First-principles data

At the MACE-MPA-0 (machine-learned potential) level, ZnHgTe₂ (space group P-4m2) shows a lowest optical phonon at the zone centre (negative if imaginary) of 32.32 cm⁻¹.